Calculated properties

rev-vdW-DF2//r²SCAN+rVV10 run on a-Al₂O₃ slab with 7.2 surface OH per nm², reaction O-H* + Ru(EtCp)2 → O-Ru(EtCp)* + EtCpH (Ru(EtCp)2 = bis(ethylcyclopentadienyl)ruthenium) at a full inhibitor layer of aniline (bound by aniline + OH* → C6H6N* + H2O; 4.5 per nm²), less one molecule per cell,, slab cell with a surface area of 1.11 nm² (remark: not checked against measurements; a surface atom is drawn up, over an unknown barrier; from a constrained structure, not a true saddle; one patch of a glass that a learned potential made; the slab has a lower form) finished: ETS relative to the separated reactants = 3.91 eV, transition-state destabilization by the inhibitor (positive if raised), inhibited minus uninhibited surface at their respective best sites = 2.97 eV
r²SCAN+rVV10 run on bare W(110), reaction Hf(NMe2)4 → C8H23HfN4* + H* (by C-H scission; Hf(NMe2)4 = tetrakis(dimethylamido)hafnium) at a full inhibitor layer of bis(dimethylamino)dimethylsilane (bound by SiMe2(NMe2)2 → SiC4H12N* + C2H6N*; 1.3 per nm²), 1.48 nm² cell (remark: not checked against measurements; an unconfirmed saddle; the inhibitors move aside, over an unknown barrier) finished: ETS relative to the separated reactants = 0.78 eV, activation energy from the adsorbed state = 1.56 eV, transition-state destabilization by the inhibitor (positive if raised), inhibited minus uninhibited surface at their respective best sites = 4.40 eV
HSE06-D3(BJ)//r²SCAN+rVV10 run on methylated a-SiO₂ (SiOCH model, 2.8 Si-CH₃/nm², 1.4 OH/nm²) after the reaction O-H* + MoOF₄ → O-MoOF₃* + HF, reaction MoOF3* + H2 → MoHF3(OH)*, slab cell with a surface area of 1.45 nm² (remark: not checked against measurements; one patch of a glass that a learned potential made; the reference surface relaxed to a lower form; the slab may have a lower form) finished: ETS relative to the separated reactants = 2.14 eV, ΔE_rxn (separated reactants → adsorbed products) = 0.95 eV
optB88-vdW//r²SCAN+rVV10 run on amorphous Si3N4 with 4.3 NH2 and 4.3 NH per nm², reaction N-H* + Hf(NO3)4 → N-Hf(NO3)3* + HNO3 at a full inhibitor layer of acetic acid (bound by AcOH + NH2* → C2H3O2* + NH3; 4.3 per nm²), 1.16 nm² cell (remark: not checked against measurements; from a constrained structure, not a true saddle; its edge-sharing tetrahedra may be unusually reactive; one patch of a glass that a learned potential made; the slab has a lower form) finished: ETS relative to the separated reactants = 0.38 eV, activation energy from the adsorbed state = 1.79 eV, transition-state destabilization by the inhibitor (positive if raised), inhibited minus uninhibited surface at their respective best sites = 1.20 eV
optB88-vdW//r²SCAN+rVV10 run on clean copper (111) surface, reaction [C6H8]H* + RuO4 → [C6H8]ORuO2(OH)* at a full inhibitor layer of 1-hexyne (bound by BuCCH → C6H9* + ½ H2; 6.1 per nm²), slab cell with a surface area of 1.48 nm² (remark: not checked against measurements; an unconfirmed saddle) finished: ETS relative to the separated reactants = 0.27 eV
optB88-vdW//r²SCAN+rVV10 run on clean ruthenium (0001) surface, reaction Ru(chd)(CO)3 → C9H7O3Ru* + H* (by C-H scission; Ru(chd)(CO)3 = tricarbonyl(1,3-cyclohexadiene)ruthenium) at a full inhibitor layer of butanethiol (bound by BuSH → C4H9S* + ½ H2; 5.7 per nm²), slab cell with a surface area of 1.57 nm² (remark: not checked against measurements; from a constrained structure, not a true saddle) finished: ETS relative to the separated reactants = 5.45 eV, activation energy from the adsorbed state = 6.06 eV, transition-state destabilization by the inhibitor (positive if raised), inhibited minus uninhibited surface at their respective best sites = 7.58 eV
rev-vdW-DF2//r²SCAN+rVV10 run on bare TiN(100) slab, reaction WF6 → WF6* (between the inhibitors) at a full inhibitor layer of acetylacetone (enol) (bound by Hacac → C5H7O2* + ½ H2; 3.4 per nm²), less one molecule per cell,, slab cell with a surface area of 1.78 nm² (remark: not checked against measurements; the top may be a constrained point on the way into the layer) finished: ETS relative to the separated reactants = -0.56 eV
r²SCAN+rVV10 run on a-HfO₂ slab with 6.7 surface OH per nm², reaction O-H* + HfCp(NMe2)3 → O-Hf(C5H5)(NMe2)2* + HNMe2 (HfCp(NMe2)3 = (cyclopentadienyl)tris(dimethylamido)hafnium) at a full inhibitor layer of trimethoxy(propyl)silane (bound by Si(nPr)(OMe)3 + H* → SiC5H13O2* + CH4O; 2.5 per nm²), slab cell with a surface area of 1.19 nm² (remark: not checked against measurements; from a constrained structure, not a true saddle; one patch of a glass that a learned potential made) finished: ETS relative to the separated reactants = 3.37 eV, activation energy from the adsorbed state = 4.09 eV, transition-state destabilization by the inhibitor (positive if raised), inhibited minus uninhibited surface at their respective best sites = 5.10 eV
rev-vdW-DF2//r²SCAN+rVV10 run on disordered RuO₂/Ru(0001) with 3.8 OH nm⁻², a stand-in for ruthenium's native oxide, reaction Ru(tmm)(CO)3 → Ru(CO)3* + tmm* (Ru(tmm)(CO)3 = tricarbonyl(trimethylenemethane)ruthenium), slab cell with a surface area of 1.57 nm² (remark: r2SCAN+rVV10 missed its lab check on barriers; its electronic state is in doubt; one patch of a glass that a learned potential made) finished: ETS relative to the separated reactants = 1.17 eV
ωB97M-V//r²SCAN+rVV10 run on amorphous MoO3 with 4.1 OH per nm² (a model of molybdenum's native oxide), reaction O-[C3H9Si]* + HfCl4 → O-HfCl3* + [C3H9Si]Cl at a full inhibitor layer of (dimethylamino)trimethylsilane (bound by SiMe3(NMe2) + H* → SiC3H9* + C2H7N; 2.7 per nm²), less one molecule per cell,, 1.46 nm² cell (remark: not checked against measurements; one patch of a glass that a learned potential made) finished: ETS relative to the separated reactants = 0.71 eV, activation energy from the adsorbed state = 1.95 eV, ΔE_rxn (separated reactants → adsorbed products) = -0.73 eV, reaction energy including product desorption, relative to the separated reactants = 0.04 eV